Calculated properties

At the PBEsol+D3 level, CdZnHgMgTe4 in Cm, no. 8 (-3% (010) biaxial strain, out-of-plane dimension fixed) shows a calculated band gap of 1.0 eV.
At the PBEsol level, CrBaF6 in R-3m, no. 166 shows a lowest ω_opt(Γ) (< 0 if imaginary) of 15.22 cm⁻¹.
At the BLYP level, ZnSc2Mg in Fm-3m, no. 225 shows a lowest ω_opt(Γ) (< 0 if imaginary) of 113.5 cm⁻¹.
According to SevenNet-l3i5 (machine-learned potential), Bi3Al2Ga3Sb2 in C2, no. 5 (+2.4% (001) biaxial strain, out-of-plane dimension fixed) has a lowest ω_opt(Γ) (< 0 if imaginary) of 50.45 cm⁻¹.
At the MACE-MPA-0 (machine-learned potential) level, Nb2AuC in R-3m (+1.5% biaxial strain in the (10-10) plane) (remark: without LO-TO splitting) shows a maximum zone-center phonon frequency (no LO-TO splitting) of 458 cm⁻¹.
At the HSE06 level, Ga3NP2 in Imm2 (+0.8% biaxial strain in the (001) plane) shows a calculated smallest valence-to-conduction band gap at the same k-point of 1.225 eV.
At the LDA level, AuCu2AsSe4 in I-42m, no. 121 (remark: doubtful: the cell and its end members may not have kept one structure) shows an E_mix (ref. Cu3AsSe4 and Au3AsSe4, both I-42m) of -0.929 meV atom⁻¹.
At the MACE-MPA-0 (machine-learned potential) level, MgSc2HfO6 in R3 shows a Voigt–Reuss–Hill shear modulus of 78.30 GPa, a polycrystalline Young's modulus (Hill) of 200.8 GPa, an elastic modulus C11 of 280.5 GPa, an elastic modulus C12 of 123.9 GPa, an elastic modulus C13 of 90.08 GPa and an elastic modulus C33 of 227.4 GPa.
According to AK13, CdCu2SiS4 in I-42m, no. 121 has an electron effective mass m* of 0.34 m_0.
At the HSE06 level, ZnHg2SnTe4 in P3m1, no. 156 shows a calculated band gap of 0.6 eV.
At the AM05 level, Pt3Ta2 in I4/mmm, no. 139 shows a ΔHf of -0.6 eV per atom.
At the B3LYP level, ZnAg2SiS2Te2 in C2, no. 5 shows a calculated smallest valence-to-conduction band gap at the same k-point of 1.744 eV, a Voigt–Reuss–Hill shear modulus of 18.06 GPa, a polycrystalline Young's modulus (Hill) of 47.21 GPa, a polycrystalline Poisson's ratio ν (Hill average) of 0.307, a longitudinal sound speed in the polycrystalline material of 3.644 km s⁻¹ and a transverse acoustic velocity vT in polycrystalline form of 1.922 km s⁻¹.
At the HSE06 level, Na3Rb2CsP2 in R-3m, no. 166 (lattice fixed to that of CsRb2Na3As2) shows a calculated smallest valence-to-conduction band gap at the same k-point of 0.793 eV.
According to CHGNet 0.3.0 (machine-learned potential), GaAl3Fe2 in C2, no. 5 (+1% (001) biaxial strain) has a strain energy of 1.686 meV atom⁻¹ and an average in-plane normal stress (+ tensile, − compressive) of 1.841 GPa.
According to HSE06, Ta7In in Fm-3m (remark: doubtful: the average over energy may be far from the value at the Fermi level itself, and can even change the other way) has an electronic density of states near the Fermi level (within about 0.2 eV) of 0.839 states/eV per atom.
According to PBEsol, SnAg in P21/m, no. 11 (remark: without LO-TO splitting) has a maximum zone-center phonon frequency (no LO-TO splitting) of 153 cm⁻¹.